First-principles data

[MACE-MPA-0 (machine-learned potential)] Ge1 Ni2 S4 in I-42m: volume = 19.3 Å³ per atom
[GGA-PBEsol] Pt2 Rh1 Ta1 in P4/mmm: resistivity times mean free path, ρλ (mean over directions) = 34.68 10⁻¹⁶ Ω m², resistivity times mean free path, ρλ (along c) = 28.19 10⁻¹⁶ Ω m², Poisson's ratio (Hill average) = 0.291, longitudinal speed of sound in a polycrystal = 5.103 km/s, transverse speed of sound in a polycrystal = 2.770 km/s, elastic Debye temperature = 373.1 K
[PBEsol+SOC] Al3 Co2 Rh1 in P4/mmm: net magnetic moment = 0.04 μB per atom
[HSE] GePdNi2Si2 in P4mm: volume = 13.3 Å³ per atom
[MS0] C1 Mg1 Ti2 in R-3m: volume = 15.4 Å³ per atom
[r²SCAN] Al2 As3 In1 in Imm2, -1.2% isotropic strain within the (001) plane: lowest optical phonon at the zone centre (negative if imaginary) = 69.87 cm⁻¹, mean lattice thermal conductivity at 300 K = 26.35 W/(m K), mean lattice thermal conductivity at 300 K with a single isotope of each element = 26.41 W/(m K)
[SOGGA] Br2 Cd1 Cl2 K2 in I4/mmm: theoretical smallest direct gap = 3.044 eV
[PET-OMAD-S (machine-learned potential)] Be2 S2 Se3 Zn3 in R3m: shear modulus (Hill average) = 35.78 GPa, Young's modulus (Hill average) = 92.16 GPa, elastic constant C11 = 123.1 GPa, elastic constant C12 = 47.34 GPa, elastic constant C13 = 40.98 GPa, elastic constant C33 = 147.6 GPa
[GGA-PBEsol] Cu3Al5 in P-6m2: resistivity at 300 K = 8.6 μΩ cm
[r2SCAN+D4] Cu2 La1 Lu1 O2 Se2 in P4mm, uniaxial [100] strain of -2.4%: lowest optical phonon at the zone centre (negative if imaginary) = 52.27 cm⁻¹, mean electronic relative permittivity = 7.327, long-wavelength refractive index (mean over directions) = 2.707
[HSE] Ga1 In1 N5 Sc3 in Imm2: theoretical band gap = 2.26 eV
[GGA-PBEsol] TiSe2 in Fd-3m, on the lattice of TiS2: lowest optical phonon at the zone centre (negative if imaginary) = 104.4 cm⁻¹
[r²SCAN] Al2 S1 Se1 Te1 in Cc, in the Ga2TeSSe lattice (remark: without LO-TO splitting): highest zone-center phonon frequency = 463 cm⁻¹
[HSE] Zr2Nb2Pd in I4/mmm: theoretical band gap = 0.00 eV
[PET-OMat-S (machine-learned potential)] Pd2 Tl3 in P-3m1: volume = 23.1 Å³ per atom
[PBEsol+D3(BJ)] Ag4 Br5 Na1 in I4/mmm: volume = 22.5 Å³ per atom